{"compound": "AuSiAs", "space_group": "P2_13", "method": "GGA-PBE", "formation energy [eV per atom]": -0.02}
{"compound": "Y2ScIrC4", "space_group": "Immm", "method": "r²SCAN", "formation energy [eV per atom]": -0.50}
{"compound": "Li3Ca2SbO6", "space_group": "C2/m", "method": "r2SCAN+rVV10", "formation energy [eV per atom]": -2.44}
{"compound": "MgN2", "space_group": "I4/mmm", "method": "r²SCAN", "formation energy [eV per atom]": 0.18}
{"compound": "Al4CrO5(OH)5", "space_group": "Cmc2_1", "method": "r2SCAN+rVV10", "formation energy [eV per atom]": -2.42}
{"compound": "HgGa2Se2", "space_group": "P-3m1", "method": "r2SCAN+rVV10", "formation energy [eV per atom]": -0.46}
{"compound": "LiScS2", "space_group": "P-3m1", "method": "r²SCAN", "formation energy [eV per atom]": -2.00}
{"compound": "Bi2InPSe3", "space_group": "P3m1", "method": "rev-vdW-DF2", "formation energy [eV per atom]": -0.26}